Computed values

Task: estimate the MS1 result for a neutral H interstitial in Ca6YSe8 (Fm-3m) (30-atom cell, from the pure elements) (remark: doubtful: it includes the strain energy of another functional's geometry).
Answer: energy of formation -0.50 eV

Q: What does HSE06 give for Si2PN (P2/m)?
A: The calculated band gap is 0.81 eV.

Task: estimate the LDA result for the (10-10) face of Bi2SrLi4 (R-3m) (6.9 Å slab) (remark: doubtful: the gap is so narrow that the bands may be crossed or inverted).
Answer: calculated band gap 0.02 eV

Task: estimate the r²SCAN result for GaV2Ta (P4/mmm).
Answer: unit cell dimension a 3.204 Å and unit cell dimension c 5.747 Å

Task: estimate the SevenNet-0 (machine-learned potential) result for V2WRh (P4/mmm) (remark: without LO-TO splitting).
Answer: top zone-centre optical mode 239 cm⁻¹

Q: What does r²SCAN give for Al2Ru (I4/mmm)?
A: The unit cell dimension a is 3.122 Å and the unit cell dimension c is 8.435 Å.

Task: estimate the HSE06 result for the (11-20) surface of LaZnAsN (R3m) (5.9 Å film).
Answer: workfunction 4.01 eV

Task: estimate the HSE12s result for Sc(Ca) in Ir2NbTiCa (I-4m2) (1/5 substitution).
Answer: density of states N(E) averaged over approximately EF ± 0.4 eV 0.511 states/eV per atom

Task: estimate the PBEsol result for Zn(Ga) (site 1 of 3) in Ga4InCu3Y2 (C222) (1/12 substitution).
Answer: ΔE_sub 0.53 eV

Q: What does MS0 give for In(Mg) (4-fold site) in Mg4RbSb3 (R-3m) (1/16 substitution)?
A: The ΔE_sub is 1.04 eV.

Q: What does mBEEF give for the (100) face of GaSrN (P4/nmm) (3.8 Å slab)?
A: The calculated direct band gap is 1.070 eV.

Task: estimate the MACE-MPA-0 (machine-learned potential) result for Ba3InSb2O9 (P-3m1).
Answer: second-order elastic constant C44 79.16 GPa and isotropic Poisson ratio (VRH) 0.217

Q: What does HSE06+D3(BJ) give for Zn substituting for Ni in O1-NiO2 (P-3m1) (11.1% Zn)?
A: The calculated maximum bandgap in the neighbourhood of the Fermi energy is 1.012 eV, the calculated gap between the highest occupied and lowest unoccupied levels is 0.995 eV, the M_tot per cell is 2 μ_B and the maximum local spin moment is 0.327 μ_B.

Q: What does SevenNet-0 (machine-learned potential) give for the (110) surface of CaZn (Pm-3m) (15.3 Å film)?
A: The surface energy σ is 0.49 J/m^2.

Task: estimate the SOGGA11 result for Ag4PdSr (P-6m2).
Answer: density of states N(E) averaged over approximately EF ± 0.4 eV 0.307 states/eV per atom

Q: What does PBEsol give for Co(Cl)[0] (site 1 of 2) in CoSc7Cl12 (R-3) (pure-element reservoirs, 40-atom supercell)?
A: The energy of formation is 5.63 eV.

Q: What does r²SCAN give for the (001) face of Au2PdHf (Pmmn) (10.0 Å slab)?
A: The density of states N(E) averaged over approximately EF ± 0.2 eV is 0.508 states/eV per atom.

Q: What does PBEsol give for Ni6PdFe3 (P2_1/m)?
A: The formation enthalpy is -0.02 eV per atom.

Q: What does r²SCAN give for Mg(Zr) in dizirconium silicide (Zr2Si) (I4/mcm) (1/16 substitution)?
A: The unit cell dimension a is 6.626 Å, the unit cell dimension c is 5.299 Å, the mean dopant-site bond length (CN = 15) is 3.232 Å and the ΔV_atom/V_atom is -0.071 %.

Q: What does PBEsol give for the (10-10) face of ZnYMg (P-62m) (19.3 Å slab)?
A: The calculated band gap is 0.00 eV.

Q: What does WC give for Co(Ni) (next to 4 Fe and 8 Ni) in Ni5Pt4Fe4 (P-1) (1/10 substitution) (remark: doubtful: it includes the strain energy of another functional's geometry)?
A: The ΔE_sub is 0.07 eV.

Q: What does PBEsol give for Hg3Cd2S2Te3 (R3m)?
A: The cell volume per atom is 30.4 A^3/atom.

Q: What does HSE06 give for Pt2Zr2SiGe (Pmn2_1)?
A: The calculated band gap is 0.00 eV.

Q: What does r²SCAN give for MgPb3Sn2Te6 (P-1)?
A: The unit cell dimension a is 4.518 Å, the b lattice parameter is 9.060 Å and the unit cell dimension c is 10.10 Å.

Q: What does HSE12 give for Ag2Ba (P6/mmm)?
A: The density of states N(E) averaged over approximately EF ± 0.2 eV is 0.329 states/eV per atom and the average electron speed at the Fermi level is 7.057 10⁵ m/s.

Task: estimate the r²SCAN result for As(i)[0] in Cs2As3 (Fmmm) (cell size N_atoms = 30).
Answer: calculated maximum bandgap in the neighbourhood of the Fermi energy 0.239 eV and calculated gap between the highest occupied and lowest unoccupied levels 0.239 eV

Task: estimate the HSE06 result for TbInS2 (C2/m).
Answer: maximum local spin moment 5.905 μ_B

Q: What does r2SCAN+D3(BJ) give for Au(Se)[0] in GaAuSe2 (P4_2/m) (cell size N_atoms = 32)?
A: The M_tot per cell is 1 μ_B and the maximum local spin moment is 0.099 μ_B.

Q: What does HSE06 give for the (11-20) face of Zn3CdS4 (R3m) (7.7 Å slab)?
A: The ⟨dNN⟩ is 2.313 Å, the extent of the slab's atomic coordinates along the surface normal is 6.641 Å and the minimum atomic pair distance r_min is 2.251 Å.

Q: What does PET-OMat-S (machine-learned potential) give for Ge(P)[0] in tetragonal germanium phosphide (32-atom host supercell, Ge-rich regime)?
A: The energy of formation is 0.67 eV.

Q: What does r²SCAN give for Ag(In) (site 2 of 3) in In8RhLa2 (P4/mmm) (dopant: Ag, 6.25%) (remark: doubtful: the average over energy may be far from the value at the Fermi level itself, and can even change the other way)?
A: The density of states N(E) averaged over approximately EF ± 0.4 eV is 0.409 states/eV per atom.

Task: estimate the HSE06 result for Ga4Se3STe2 (Cm).
Answer: cell volume per atom 28.7 A^3/atom